Computed values

| crystal | space group | system | functional | remark | result |
|---|---|---|---|---|---|
| beta-gallium sesquioxide | C2/m | Ca$_{Ga}$ defect, Ga site in a shell of 6 O, mean radius 2.00 Å, charge states +1 and 0 with net moments of 2 μB and 1 μB respectively, the 0 state being metastable | hybrid DFT (HSE06) | the carrier changes its orbital on the way; the host also self-traps holes; from an extrapolated curve; such barriers missed their lab check, and real ones can be far lower | classical hole capture barrier at charge 0 from the configuration coordinate diagram 0.07 eV; Marcus barrier for hole capture in charge state 0 0.08 eV |
| luzonite-type AlGa$_3$As$_4$ | - | Ca$_{Ga}$ defect, alloy with ordered site occupancies, growth conditions best suited to forming the defect, μ_Ca − μ_Ca(elemental) = -2.56 eV, μ_Ga − μ_Ga(elemental) = -0.87 eV | r2SCAN with HSE06 band edges | not checked against measurements | formation energy in the 0 charge state with the Fermi level at the valence band maximum 2.46 eV; formation energy in the -1 charge state with the Fermi level at the valence band maximum 2.69 eV; formation energy with the Fermi level at midgap 1.85 eV |
| layered hexagonal (held flat) AlN with Sr on 8.33% of the cation sites and Ti on 8.33% of the cation sites | - | stress-free, one quasi-random Al40Sr4Ti4N48 cell | DFT (r2SCAN) | not checked against measurements | energy referenced to the wurtzite polymorph 272.5 meV per formula unit |
| Al(CH3CH(CH2)CH3)(MeCp) adsorbed on Al-terminated D023-ZrAl3(110) | - | - | rev-vdW-DF2 | some starts fell apart, so it may be short-lived | shortest bond between an Al atom of the adsorbate and an Al atom of the surface 2.86 Å; minimum bond length from adsorbed-species aluminum to surface zirconium 2.87 Å; minimum bond length from adsorbed-species carbon to surface aluminum 2.31 Å; longest Al-C bond length in the adsorbate 2.53 Å; longest C-C bond length in the adsorbate 1.54 Å |